formula & space group & case & functional & remark & result \\
\hline
hexagonal WMoS$_{4}$ & No. 187 & +2.4% (0001) biaxial strain, out-of-plane dimension fixed & PBE+D3(BJ) & - & hole mass (harmonic mean over directions) 0.619 m_e; energy relative to the unstrained cell 17.09 meV/atom; mean in-plane stress, positive in tension 6.481 GPa \\
Bi2GaSbTe6 & - & sheet, on the lattice of Bi2InSbTe6 & GGA-PBE & - & ionization potential 5.0 eV \\
Sr2SnTiO6 & I4/m & -1.5% biaxial strain in the (100) plane & GGA-PBEsol & - & lowest optical phonon at the zone centre (negative if imaginary) -79.12 cm⁻¹; mean electronic relative permittivity 4.949; long-wavelength refractive index (mean over directions) 2.224 \\
orthorhombic Ba$_{4}$Ni$_{5}$P$_{5}$ & No. 63 & - & GGA-PBE & - & magnetic moment 0.0 μB/atom \\
monoclinic Ti$_{3}$IrSi$_{4}$ & No. 6 & biaxially strained by -0.5% in the (001) plane & MACE-MPA-0 (machine-learned potential) & - & energy relative to the unstrained cell 0.430 meV/atom; mean in-plane stress, positive in tension -0.963 GPa \\
VTe$_{2}$ & - & freestanding sheet, keeping the MoTe$_{2}$ lattice & revPBE & doubtful: so small a gap may close between the k-points & computed band gap 0.0 eV \\
Pb2MgSeTe2 & P-3m1 & - & GGA-PBE & - & hole mass (harmonic mean over directions) 0.184 m_e; shear modulus (Hill average) 23.05 GPa; Young's modulus (Hill average) 58.81 GPa; elastic constant C11 71.52 GPa; elastic constant C12 27.34 GPa \\
CaGa2P2 & P63/mmc & +2.4% biaxial strain in the (0001) plane & GGA-PBE & - & volume 22 Å³/atom \\